| compound | system | functional | remark | result |
|---|---|---|---|---|
| Pd(111) + 3.8 Cl/nm² (adsorbed on the bare surface) | reaction 1/2 Cl2(g) → Cl(surface), A = 0.79 nm² per surface cell | rev-vdW-DF2//r2SCAN+rVV10 | r2SCAN+rVV10 missed its lab check; its electronic state is in doubt; r2SCAN+rVV10's magnetism here may be an artefact | mean reaction energy between zero coverage and this coverage -1.81 eV; ΔEr averaged over the coverage interval starting at 1.3 nm⁻² and ending at this coverage -1.79 eV |
| underdense amorphous InGaZnO4 of density 5.24 g/cm³ | Zn atom (bonded to 3 O and 1 H; to 4 O without the defect; 1.82 Å from the defect) at an O vacancy holding two H (charge 0; as two H on metals; the missing O was bonded to 1 In, 1 Ga and 1 Zn; nearest metals Ga at 1.7 Å, Zn at 2.0 Å, In at 2.6 Å, Zn at 3.0 Å and In at 3.6 Å) | DFT (r2SCAN) | not checked against measurements; a learned potential made the glass; includes a lasting rearrangement of the glass; with the core hole its sign may differ | initial-state contribution to the Zn 1s binding energy shift from the average over Zn atoms in the defect-free film 0.59 eV; initial-state chemical shift of the Zn 1s XPS binding energy from the same atom's defect-free value 0.82 eV |